When monoclinic Sc6C2AsS3 in C2/m is calculated with r2SCAN, the Sc 3d PDOS at EF (states/eV/Sc atom) is 0.32, the C 2p PDOS at EF (states/eV/C atom) is 0.035, the As 4s PDOS at EF (states/eV/As atom) is 0.001, the As 4p PDOS at EF (states/eV/As atom) is 0.064 and the S 3p PDOS at EF (states/eV/S atom) is 0.032.
We ran r2SCAN on BaPdIn4 in Cmcm and found that its Ba 5d PDOS at EF (states/eV/Ba atom) is 0.41, its Pd 4d PDOS at EF (states/eV/Pd atom) is 0.17, its In 5s PDOS at EF (states/eV/In atom) is 0.071 and its In 5p PDOS at EF (states/eV/In atom) is 0.33.
When rhombohedral La2Ni3Ru in R-3m is calculated with r2SCAN, the La 5d PDOS at EF (states/eV/La atom) is 0.43, the La 4f PDOS at EF (states/eV/La atom) is 0.056, the Ni 3d PDOS at EF (states/eV/Ni atom) is 0.55 and the Ru 4d PDOS at EF (states/eV/Ru atom) is 0.63.
When rhombohedral BaCaIrGa in R3m is calculated with r2SCAN+rVV10, the Ba 5d PDOS at EF (states/eV/Ba atom) is 0.59, the Ca 3d PDOS at EF (states/eV/Ca atom) is 0.35, the Ir 5d PDOS at EF (states/eV/Ir atom) is 0.36, the Ga 4s PDOS at EF (states/eV/Ga atom) is 0.053 and the Ga 4p PDOS at EF (states/eV/Ga atom) is 0.61.
We ran r2SCAN on Cr2Ni9Pd in P4/mmm and found that its Cr 3d PDOS at EF (states/eV/Cr atom) is 1.06, its Ni 3d PDOS at EF (states/eV/Ni atom) is 0.96 and its Pd 4d PDOS at EF (states/eV/Pd atom) is 0.48.
We ran r2SCAN on MgAgIn14 in P4/mmm and found that its Ag 4d PDOS at EF (states/eV/Ag atom) is 0.043, its In 5s PDOS at EF (states/eV/In atom) is 0.12 and its In 5p PDOS at EF (states/eV/In atom) is 0.25.
We ran r2SCAN on trigonal FePd2 in P-3m1 and found that its Fe 3d PDOS at EF (states/eV/Fe atom) is 0.87 and its Pd 4d PDOS at EF (states/eV/Pd atom) is 0.35.
When Hf4ZnC2Bi in P-6m2 is calculated with r2SCAN, the Hf 5d PDOS at EF (states/eV/Hf atom) is 0.59, the Zn 3d PDOS at EF (states/eV/Zn atom) is 0.018, the C 2p PDOS at EF (states/eV/C atom) is 0.10, the Bi 6s PDOS at EF (states/eV/Bi atom) is 0.048 and the Bi 6p PDOS at EF (states/eV/Bi atom) is 0.46.
When orthorhombic Y2CoCuAl4 in Amm2 is calculated with r2SCAN, the Y 4d PDOS at EF (states/eV/Y atom) is 0.57, the Co 3d PDOS at EF (states/eV/Co atom) is 0.71, the Cu 3d PDOS at EF (states/eV/Cu atom) is 0.061 and the Al 3p PDOS at EF (states/eV/Al atom) is 0.26.
We ran r2SCAN+rVV10 on hexagonal La6NiAs2 in P-62m and found that its La 5d PDOS at EF (states/eV/La atom) is 1.02, its La 4f PDOS at EF (states/eV/La atom) is 0.12, its Ni 3d PDOS at EF (states/eV/Ni atom) is 0.34, its As 4s PDOS at EF (states/eV/As atom) is 0.020 and its As 4p PDOS at EF (states/eV/As atom) is 0.19.
We ran r2SCAN+rVV10 on tetragonal Rh2AsTe in P4mm and found that its Rh 4d PDOS at EF (states/eV/Rh atom) is 0.30, its As 4s PDOS at EF (states/eV/As atom) is 0.002, its As 4p PDOS at EF (states/eV/As atom) is 0.24, its Te 5s PDOS at EF (states/eV/Te atom) is 0.004 and its Te 5p PDOS at EF (states/eV/Te atom) is 0.35.
We ran r2SCAN on monoclinic Ba2Ga2Ge2P in C2/m and found that its Ba 5d PDOS at EF (states/eV/Ba atom) is 0.19, its Ga 4s PDOS at EF (states/eV/Ga atom) is 0.097, its Ga 4p PDOS at EF (states/eV/Ga atom) is 0.16, its Ge 4s PDOS at EF (states/eV/Ge atom) is 0.038, its Ge 4p PDOS at EF (states/eV/Ge atom) is 0.17 and its P 3p PDOS at EF (states/eV/P atom) is 0.050.